TbIn2Ga [Fm-3m], lattice parameters set to TbAg2Ga values by DFT-PBEsol → net magnetic moment 1.44 μB/atom
RuCo [P3m1], uniaxial [0001] strain of -0.8% by DFT-PBEsol → net magnetic moment 0.57 μB/atom
MgNiO2 [C2/m], (001)-plane biaxial strain: +1.5%, cell clamped out of plane by r2SCAN+rVV10 → net magnetic moment 0.50 μB/atom
PdRuCo8 [P2/m], under biaxial strain of -1% in the (010) plane by DFT-PBEsol → net magnetic moment 1.32 μB/atom
Hf4Cr5Mn3 [P63/mmc] by DFT-PBE → net magnetic moment 0.00 μB/atom
MnVSb2Br2 [Pm], lattice parameters set to MnVAs2Br2 values by DFT-PBEsol → net magnetic moment 0.32 μB/atom
MnCoPdNi [Pmm2] by revPBE → net magnetic moment 1.58 μB/atom
Mn6RuPtN2 [P4/mmm] by DFT-PBEsol (remark: doubtful) → net magnetic moment 1.03 μB/atom
Y3Mn3Ga [Cmcm] by DFT-PBE → net magnetic moment 0.00 μB/atom
TiCoNiGa [P4mm], lattice parameters set to TiCoNiAl values by DFT-PBE → net magnetic moment 0.23 μB/atom
rock-salt NdSe [Fm-3m] by LDA (VWN) → net magnetic moment 1.87 μB/atom
CoCuAl [P3m1] by WC → net magnetic moment 0.35 μB/atom
Mn6GaSn [P-6m2], uniaxial [0001] strain of +1.6% by DFT (LDA) → net magnetic moment 0.91 μB/atom
Fe3Sb [Pm-3m] by DFT-PBEsol → net magnetic moment 1.75 μB/atom
ZrNbMn [Imma], uniaxial [001] strain of +0.8% by PW91 → net magnetic moment 0.09 μB/atom
VMnFe4 [P-6m2] by rev-vdW-DF2 (remark: doubtful) → net magnetic moment 1.05 μB/atom